Simulation summary

crystal; system; theory; remark; result
bare NiSi (010) substrate (Pnma axes, b < a, c); "surface Ni atom (bonded to 5 Si, and to Ga of the adsorbate; 0.1 Å above the adsorbate-free surface's top heavy atom) beside reacted GaMe3 (split into CH3Ga (on Ni and Si) and 2 × CH3 (on Si)), adsorbed at an areal density of 0.89/nm²"; r2SCAN+rVV10; "the thin slab distorts; the surface is metastable, as it has a lower form; other products may be lower"; "smallest bond length d(Ni–Si) 2.27 Å; longest Ni–Si bond 2.44 Å; interatomic distance of the Ni-Ga bond (substrate to adsorbate) 2.71 Å"
gas-phase dissociative electron attachment e⁻ + SiH2Me2 → SiHMe2⁻ + H; -; ωB97M-V//ωB97X-D3(BJ); not checked against measurements; thermochemical threshold at 0 K 3.01 eV
amorphous hydrogenated silicon carbonitride (a-SiCN:H) containing 39 at.% hydrogen (Si36N22C28H54 model); reaction Si-N + H2S → Si-SH + H-N of one molecule with one Si-N bond, cleavage of one typical 1.75 Å bond between the attacked Si (bonded to 1 N, 3 C) and N (bonded to 3 Si, at 119° and 143° to the cleaved bond); r2SCAN+rVV10; "not checked against measurements; the glass is a bond-switching model"; encounter complex energy relative to the infinitely separated molecule and glass -0.22 eV
a free-standing (001) film of 6 cation layers cut from monoclinic (P21/c) HfO2; with 1 × (O replaced by NH) on each face per 26 Å² cell; one-shot HSE06 on r2SCAN+rVV10 orbitals and geometries; "this method missed its lab check; sensitive to the arrangement of H; the k-mesh can miss a band edge"; ionization energy from the bulk VBM averaged over both surfaces 7.50 eV